## Fe7TiZr [No. 8]
MACE-MPA-0 (machine-learned potential) results
bulk modulus: 156 GPa